Simulation summary

compound & space group & case & theory & remark & result \\
\hline
monoclinic zirconium(IV) oxide & - & C replacing O adjacent to Al replacing Zr, charge +2, spin 1/2, on the O site with 3 Zr at a mean 2.09 Å, about C1 symmetry, nucleus: Al with 4 O at 1.81 to 1.94 Å and 1 C at 1.94 Å, part of the defect, 1.94 Å from the atom with the most spin & PBEsol on HSE06 geometries & the isotropic part lacks core polarization & isotropic ²⁷Al hyperfine coupling a 103 MHz; axial ²⁷Al hyperfine coupling b (A∥ = a + 2b) 7.35 MHz \\
m-hafnium(IV) oxide & - & H interstitial adjacent to Sn replacing Hf, total spin moment of 0 μB in the -1 charge state and 1 μB in the -2 charge state, with a metastable structure in the -1 charge state & HISS & one charge is never the lowest (negative U); the pair isn't bound at some charges; the host also self-traps holes; such values missed their lab check & emission width at 0 K (hole capture at charge -2) 0.62 eV \\
H interstitial close to the Si(001)/HfO2 interface & - & 0.1 Å into the amorphous HfO2 from interface 2, the lower (001) face of Si against HfO2, bonded to 2 Si at charge +1, bonded to 1 Si at charge -1 & r2SCAN & one site in one model; one charge is only metastable; its rebonding leaves an atom further out short of a bond; the same calculation in HSE06 missed its lab check & transition level above valence band of Si (0/-1) -0.01 eV \\
As vacancy near the interface of Al2O3 on an As-terminated GaAs(001) surface & - & 3.6 Å into the GaAs from interface 1, the upper As-terminated (001) face of GaAs against Al2O3, at a site bonded to 4 Ga & HISS & one site in one model; a metastable level in HSE06; the same calculation in HSE06 missed its lab check & transition level above valence band of GaAs (+3/+2) 0.44 eV \\
hydrogen-passivated Ge(100)-2×1 surface with a single H on every dimer atom & - & O atom (in HO3Ru; bonded to Ru) of reacted RuO4 (split into GeHO3Ru (with GeH from the slab, on Ge) and O (on Ge)), surface coverage 0.78 nm⁻² & r2SCAN ΔSCF on r2SCAN+rVV10 geometries & not checked against measurements; other products may be lower; less sure, as electrons probably drifted into a level that the hole pulls down & core-level O 1s binding-energy shift (relative to O bonded to Ru in gaseous RuO4) -4.22 eV; final-state (screening) part of the O 1s shift (relative to O bonded to Ru in gaseous RuO4) -3.43 eV \\
a-GaZnO (Ga:Zn = 5:1) & - & O atom (bonded to 3 Ga; 1.63 Å from the defect) at an O vacancy with two H 2.7 and 4.2 Å away (charge +2; as one H on metal and a hydroxyl; the missing O was bonded to 3 Ga; the metals nearest to the vacant site are Ga at 2.0 Å, Ga at 2.1 Å, Ga at 2.4 Å, Ga at 2.8 Å and Ga at 3.4 Å) & r2SCAN & such values missed their lab check; a learned potential made the glass & quadrupole coupling C_Q of ¹⁷O 6.20 MHz; field-gradient asymmetry η 0.54 \\
hexagonal gallium mononitride & - & O replacing N adjacent to In replacing Ga, defect charge of +1 & r2SCAN & - & Bader charge of Ga (mean over 3 atoms 2.5 Å from the defect's centre) 1.65 e; Bader charge of N (mean over 3 atoms 2.6 Å from the defect's centre) -1.59 e; Bader charge of N (one atom 3.0 Å from the defect's centre) -1.61 e; Bader charge of N (mean over 4 atoms 3.3 Å from the defect's centre) -1.61 e; Bader charge of N (mean over 2 atoms 3.8 Å from the defect's centre) -1.61 e; Bader charge of N (mean over 2 atoms 4.0 Å from the defect's centre) -1.61 e \\
pair of substitutional C atoms on adjacent top and bottom S sites in freestanding monolayer 2H-WS2 & - & - & HSE06 & such sites, shapes and spins missed their lab check & net spin moment (charge +1) 1 μB; net spin moment (charge 0) 0.0 μB; net spin moment (charge -1) 1 μB; net spin moment (charge -2) 0.0 μB \\
Cd-doped wurtzite ZnO with Cd on 8.33% of cation sites & - & (0001) layer biaxially strained by -1%, one Zn44Cd4O48 quasirandom cell, no configurational averaging & HSE06 on r2SCAN+rVV10 geometries & this method missed its lab check & theoretical band gap (counting any defect levels) 2.34 eV \\
the gas-phase dissociative electron attachment e⁻ + Cu(nacnac)(PF3) → Cu(nacnac) + PF3⁻ & - & nacnac: N,N'-dimethyl-2,4-pentanediiminato & PBE0-D3(BJ)//ωB97X-D3(BJ) & not checked against measurements & thermochemical threshold energy at 0 K 1.53 eV \\
Fe & Im-3m & in shear on (110) along [001], other stresses relaxed & PBEsol & past the first instability in PBEsol & strain normal to the plane (at 24.5% shear strain) 8.2 %; strain normal to the plane (at 28% shear strain) 9.8 %; strain normal to the plane (at 31.5% shear strain) 11.4 %; strain normal to the plane (at 35% shear strain) 12.9 % \\
gaseous Fe(CO)3 & - & name: tricarbonyliron & binary-encounter-Bethe (BEB) theory on G0W0 levels//ωB97X-D3(BJ) & not checked against measurements & total electron-impact ionization cross section at 8 eV 0.0809 Å²; total electron-impact ionization cross section at 10 eV 0.581 Å²; total electron-impact ionization cross section at 12 eV 1.14 Å²; total electron-impact ionization cross section at 15 eV 1.88 Å²; total electron-impact ionization cross section at 20 eV 4.12 Å²; total electron-impact ionization cross section at 30 eV 8.07 Å² \\
SiH2Cl2 adsorbed on InP(100)-(2×2), ending in P dimers with one H each & - & coverage 0.72 per nm², intact & r2SCAN+rVV10 in VASP & not checked against measurements; at best metastable, as a reacted form is lower in r2SCAN+rVV10 & adsorption energy (negative if bound) -0.51 eV \\
(110) face of GaAs with no preadsorbed species & - & etch step CH3Cl(g) → CH3 (on 1 As) + Cl (on 1 Ga) (CH3Cl breaking its C-Cl bond), A_cell = 1.35 nm² & r2SCAN+rVV10 & its k-points omit Γ, so the gap may be too wide & highest occupied level of the slab (before the step, relative to vacuum) -5.54 eV; lowest unoccupied level of the slab (before the step, relative to vacuum) -3.86 eV \\
beta-trisilicon tetranitride & - & Rh interstitial, charge 0, spin 1/2, about C1 symmetry, nucleus: Si with 4 N at 1.73 to 1.75 Å, 3.18 Å from the atom with the most spin & HSE06 & the isotropic part lacks core polarization & principal ²⁹Si hyperfine value (smallest in size) 1.18 MHz; principal ²⁹Si hyperfine value (middle in size) 2.35 MHz; principal ²⁹Si hyperfine value (largest in size) 2.52 MHz \\
a-In–Ga–Zn–O with cation ratio In:Ga:Zn = 1:3:2 & - & O atom (bonded to 2 Ga and 1 Zn at 1.82 to 1.96 Å), undefected host, quenched structure no. 8 & HSE06 on r2SCAN geometries & such values missed their lab check; a learned potential made the glass & quadrupole coupling C_Q of ¹⁷O 5.59 MHz \\
hafnon (hafnium(IV) silicate) & - & N replacing O, N↑ − N↓ equivalent to 1 μB at q = +4 and 2 μB at q = +3 & r2SCAN & it has rearranged away from the named sites; the same atoms are lower as another defect; one charge is never the lowest (negative U); the spin is unsure; such energies were too low in their lab check & vertical emission energy if radiative (electron capture at charge +4) 3.55 eV; vertical photoionization energy (hole release from charge +4) 2.44 eV \\
a shorted capacitor of tetragonal (P4mm) PbTiO3 (001) between SrO-ended SrRuO3(001) electrodes & - & 17 cation planes thick, ending in TiO2, cubic perovskite SrRuO3 strained to fit the film, abrupt single-domain model, with Nb in place of all the outermost cations at its top interface, polarized away from the top interface, reached by spontaneous reversal from the opposite polarity, planes counted from the interface that the polarization points away from & r2SCAN+rVV10 & not checked against measurements & mean cation Bader charge in cation plane 13 2.29 e; mean cation Bader charge in cation plane 14 1.43 e; mean cation Bader charge in cation plane 15 2.28 e; mean cation Bader charge in cation plane 16 1.42 e; mean cation Bader charge in cation plane 17 2.26 e \\
beta-gallium sesquioxide & No. 12 & Hf replacing Ga adjacent to Ca replacing Ga, charge +1, spin 1/2, on the Ga site with 6 O at a mean 2.00 Å and the Ga site with 6 O at a mean 2.00 Å, about C1 symmetry, nucleus: O with 2 Ga at 1.91 to 2.07 Å and 1 Ca at 2.29 Å, with the most spin & HSE06 & - & isotropic ¹⁷O hyperfine coupling a -55.1 MHz; axial ¹⁷O hyperfine coupling b (A∥ = a + 2b) -125 MHz; quadrupole coupling eQVzz/h of ¹⁷O -14.1 MHz; field-gradient asymmetry η 0.59; net spin on the atom (in its Voronoi cell) 0.845 electrons; net s spin on the atom (in its PAW sphere) 0.013 electrons \\
dangling bond of Ge3≡Ge• type near the Ge(001)/SiO2 interface & - & 1.1 Å into the Ge from interface 2, total charge 0, reaction: Ge• + HF → Ge-F + H & r2SCAN + transition-state theory with a kT/h prefactor & one path at one site in one model; a route with other bond changes is lower; not checked against measurements & log10 of the zero-point-corrected forward rate per second (at 125 °C) -11.2; log10 of the zero-point-corrected forward rate per second (at 400 °C) -1.1; log10 of the zero-point-corrected reverse rate per second (at 125 °C) 8.5; log10 of the zero-point-corrected reverse rate per second (at 400 °C) 10.6 \\
reaction TiCpCl3* + H* → TiCl3* + CpH* on Si-terminated C54-TiSi2(111) precovered with 13.9 H per nm² & - & slab cell with a surface area of 1.36 nm² & rev-vdW-DF2 & this method missed its lab check on clean surfaces' barriers; the surface itself rearranges; the barrier may be too high, as the path starts above the reactants' lowest state; the layer rearranges into a higher form than its reference, and a lower one may exist; may include a further rebuilding of the surface; only an estimate, as no saddle converged; further bonds break past the saddle & activation barrier from the separately adsorbed reactants 3.83 eV \\
Al(C2H5)F_ads → Al(C2H5)_ads + F_ads on aluminum-terminated NiAl(100) & - & - & rev-vdW-DF2 & this method puts whole depositions too far uphill & reaction energy (each species adsorbed separately) -0.38 eV \\
GeSe2 glass & - & reaction Ge-Se + HF → Ge-F + H-Se of one molecule with one Ge-Se bond, attack on Ge bonded to 4 Se, cleaving one typical 2.41 Å bond to Se that bridges 2 Ge at 103° & r2SCAN+rVV10 & this method missed its lab check on reaction energies; a learned potential made the glass; includes a lasting rearrangement of the glass & reaction energy (from the free gas and the empty glass, negative if favourable) 0.37 eV \\
cubic scandium sesquioxide & - & N replacing O adjacent to Mg replacing Sc, charge-state-specific ground-state geometry & HSE06 & not checked against measurements & relaxation volume (charge +1, Fermi level at the valence band top) 1.5 Å³; relaxation volume (charge +1, Fermi level at the conduction band bottom) 2.8 Å³ \\